Calculations on a LiMgBN$_{2}$(100) slab (I$\bar{4}$m2) (15.1 Å thick film) with revTPSS yield a theoretical smallest direct gap of 2.757 eV.
Calculations on neutral Mg on the Au site in MgSc$_{2}$Au (P4/mmm) (32-site supercell, all Δμ = 0 relative to the elemental phases) with GGA-PBEsol yield a formation energy of 1.8 eV.